DFT results

With DFT-r2SCAN, we obtain for N on C's site with added H near the interface of nitrided SiO2 on the polar faces of 4H-SiC (1.4 Å into the 4H-SiC from interface 1 (4H-SiC Si face (0001), SiO2 nitrided)) (remark: one site in one model; a metastable level in HSE06; its depth differs with its charge; the same calculation in HSE06 missed its lab check) a Fermi level above the 4H-SiC VBM at which charge states +1 and 0 have equal formation energy of 0.75 eV.
With TASK, we obtain for a C dangling bond (backed by three Si) with added OH near the interface of Al2O3 on 4H-SiC(0001) (d = 1.1 Å into 4H-SiC, interface 2: Al2O3/C-face 4H-SiC(000-1)) (remark: one site in one model; one charge is only metastable; a lower structure may be missing; the passivant also bonds to other atoms; the passivant doesn't stay bonded at the defect; the defect moves or rebonds away from this site; its depth differs with its charge; the same calculation in HSE06 missed its lab check) a Fermi level above the 4H-SiC VBM at which charge states +2 and +1 have equal formation energy of -0.40 eV.